First-principles data

In3AlP2Bi2 in P1, no. 1 | SevenNet-0 (machine-learned potential) | lowest optical phonon at the zone centre (negative if imaginary) 23.05 cm⁻¹
NiAg2Al3 in P3m1 | MACE-MPA-0 (machine-learned potential) | lowest optical phonon at the zone centre (negative if imaginary) 37.67 cm⁻¹
zinc cadmium telluride ZnCd3Te4 in Pm-3m, no. 221 | HSE06 | lowest optical phonon at the zone centre (negative if imaginary) -66.35 cm⁻¹
Hf-Pt compound HfPt2 in I4/mmm, no. 139 | HSE06 | lowest optical phonon at the zone centre (negative if imaginary) 89.28 cm⁻¹
Cr-Ni compound CrNi3 in Pmmn, no. 59 | PET-OMat-S (machine-learned potential) | lowest optical phonon at the zone centre (negative if imaginary) 141.9 cm⁻¹
In5Al2N3P4 in R3m, no. 160 | PET-OMAD-S (machine-learned potential) | lowest optical phonon at the zone centre (negative if imaginary) 32.81 cm⁻¹
lead scandium oxide Pb3Sc2O6 in I4/mmm, no. 139 | SG4 | lowest optical phonon at the zone centre (negative if imaginary) -86.22 cm⁻¹
SrGeF in R-3m, no. 166 | SevenNet-l3i5 (machine-learned potential) | lowest optical phonon at the zone centre (negative if imaginary) 68.80 cm⁻¹
In6CN2 in C2/m | PBEsol | lowest optical phonon at the zone centre (negative if imaginary) 76.53 cm⁻¹
Mg6Pd8BiAs in P2/m | PET-OMAD-S (machine-learned potential) | lowest optical phonon at the zone centre (negative if imaginary) 47.60 cm⁻¹
scandium manganese cadmium carbide Sc2MnCdC in P4/mmm, no. 123 | PBEsol (remark: not the ground state; doubtful) | lowest optical phonon at the zone centre (negative if imaginary) 93.60 cm⁻¹
Mn2SnSe4 in I-42m | r2SCAN | lowest optical phonon at the zone centre (negative if imaginary) 60.80 cm⁻¹
V-Mn-Al compound V2Mn3Al in Cmmm, no. 65 | PET-OMat-S (machine-learned potential) | lowest optical phonon at the zone centre (negative if imaginary) 169.3 cm⁻¹
WMn2AlB4 in Pmmm | HSE06 (remark: doubtful) | lowest optical phonon at the zone centre (negative if imaginary) 118.5 cm⁻¹
Au-Ni compound Au3Ni5 in I-4m2, no. 119 | r2SCAN (remark: doubtful: the result may have an error that comes from the set-up or the analysis) | lowest optical phonon at the zone centre (negative if imaginary) -168.6 cm⁻¹
Cd2Hg2SSe3 in P3m1 | Stillinger-Weber (force field) | lowest optical phonon at the zone centre (negative if imaginary) 37.27 cm⁻¹